AlBiO3 in R-3 by r2SCAN+D4 -> lowest Γ-point phonon frequency excluding acoustic modes (imaginary reported as negative) 110.7 cm^-1
Li2SnN2 in P-3m1, +3.38% shear, axes [0001] and [1-100] by MACE-MPA-0 (machine-learned potential) -> lowest Γ-point phonon frequency excluding acoustic modes (imaginary reported as negative) 206.7 cm^-1
titanium dioxide in P3_221, +1.6% (0001) biaxial strain, out-of-plane dimension fixed by Buckingham (force field) -> lowest Γ-point phonon frequency excluding acoustic modes (imaginary reported as negative) 79.03 cm^-1
hexagonal WC in P-6m2, +2.4% shear strain between [1-100] and [11-20] by rev-vdW-DF2 -> lowest Γ-point phonon frequency excluding acoustic modes (imaginary reported as negative) 586.0 cm^-1
ZnSnO2 in P4mm by rVV10 -> lowest Γ-point phonon frequency excluding acoustic modes (imaginary reported as negative) 143.5 cm^-1
RbK2Mn2F7 in I4/mmm, biaxial ε∥ = +1.5%, (001) plane by r2SCAN (remark: not the ground state) -> lowest Γ-point phonon frequency excluding acoustic modes (imaginary reported as negative) 59.58 cm^-1
β-copper(I) chloride, uniaxial strain ε = -0.8% along [1-100] by PET-OMAD-S+D3(BJ) (machine-learned potential) -> lowest Γ-point phonon frequency excluding acoustic modes (imaginary reported as negative) 21.37 cm^-1
CsCl-type RbBr in Pm-3m, +0.75% uniaxial strain along [110] by SevenNet-l3i5+D3(BJ) (machine-learned potential) -> lowest Γ-point phonon frequency excluding acoustic modes (imaginary reported as negative) 71.58 cm^-1
lithium hexafluoroaurate in R-3, biaxial ε∥ = -0.8%, (0001) plane by LDA -> lowest Γ-point phonon frequency excluding acoustic modes (imaginary reported as negative) 171.4 cm^-1
ordered Hf0.5Ti0.5N in P4/mmm by revPBE -> lowest Γ-point phonon frequency excluding acoustic modes (imaginary reported as negative) 193.4 cm^-1
InLuO3 in R32, on the lattice of GaLuO3 by MACE-MPA-0+D3(BJ) (machine-learned potential) -> lowest Γ-point phonon frequency excluding acoustic modes (imaginary reported as negative) 130.0 cm^-1
YScN2 in P4/mmm by PBE -> lowest Γ-point phonon frequency excluding acoustic modes (imaginary reported as negative) -150.8 cm^-1